DFT results

| Formula | Space group | Case | Theory | Remark | Intrinsic resistivity at 300 K [micro-ohm cm] | measured |
|---|---|---|---|---|---|---|
| tetragonal Cu1 Pt2 Y1 | P4/mmm | - | r2SCAN meta-GGA | - | 8.1 | - |
| rhombohedral Sc2 Si1 Te1 | R3m | at the lattice parameters of Sc$_2$GeTe | r2SCAN meta-GGA | doubtful | 38.4 | - |
| Pd | - | - | DFT (PBEsol) | - | 8.0 | resistivity 10.7 μΩ cm (293 K) |
| tetragonal In1 Mg2 Pt1 Sr1 | I4mm | - | r2SCAN meta-GGA | - | 15.2 | - |